{"formula": "orthorhombic Sr2AgCu3As4", "sg": "C222, orthorhombic", "case": "Au-on-Cu substitution (4-fold site), 1 in 9", "xc": "HSE06", "density of states within about 0.4 eV of the Fermi level [states/eV per atom]": 0.251}
{"formula": "tetragonal ZrFeNiSi2", "sg": "I-4m2, tetragonal", "case": "neutral Fe vacancy, 25-atom cell", "xc": "HSE12s", "density of states within about 0.4 eV of the Fermi level [states/eV per atom]": 0.237}
{"formula": "tetragonal ZrPd5Ag2", "sg": "I4/mmm, tetragonal", "xc": "r²SCAN+D3(BJ)", "density of states within about 0.4 eV of the Fermi level [states/eV per atom]": 0.333}
{"formula": "hexagonal Au3Ag2Bi3", "sg": "P63/mcm, hexagonal", "xc": "PBEsol", "density of states within about 0.4 eV of the Fermi level [states/eV per atom]": 0.371}
{"formula": "tetragonal TiNi2Si2", "sg": "I4/mmm, tetragonal", "case": "neutral Ti-on-Si antisite, 25-atom cell", "xc": "BEEF-vdW", "density of states within about 0.4 eV of the Fermi level [states/eV per atom]": 0.698}
{"formula": "monoclinic Ta5Ti3Si8", "sg": "Cm, monoclinic", "xc": "optB88-vdW", "density of states within about 0.4 eV of the Fermi level [states/eV per atom]": 0.533}
{"formula": "monoclinic Sb3AsTe3", "sg": "C2/m, monoclinic", "xc": "r²SCAN+D3(BJ)", "density of states within about 0.4 eV of the Fermi level [states/eV per atom]": 0.151}
{"formula": "trigonal Ti6MnP2", "sg": "P31m, trigonal", "case": "vanadium-on-Ti substitution (12-fold site), 1 in 18", "xc": "r²SCAN+rVV10+SOC", "density of states within about 0.4 eV of the Fermi level [states/eV per atom]": 0.930}
{"formula": "Ba3CaPd", "sg": "R-3m", "xc": "vdW-DF", "density of states within about 0.4 eV of the Fermi level [states/eV per atom]": 0.791}
{"formula": "monoclinic Ni5Al2Ge", "sg": "C2/m, monoclinic", "case": "Zn-on-Al substitution, 1 in 8", "xc": "HSE06", "density of states within about 0.4 eV of the Fermi level [states/eV per atom]": 0.318}
{"formula": "fluorite-type PtSn2", "sg": "Fm-3m", "case": "Cu substituting for Pt, 25% Cu", "xc": "r2SCAN", "remark": "doubtful", "density of states within about 0.4 eV of the Fermi level [states/eV per atom]": 0.364}
{"formula": "trigonal Nb2Mo2CN3", "sg": "P3m1, trigonal", "case": "vanadium-on-Nb substitution (site 2 of 2), 25% V", "xc": "AM05", "density of states within about 0.4 eV of the Fermi level [states/eV per atom]": 0.458}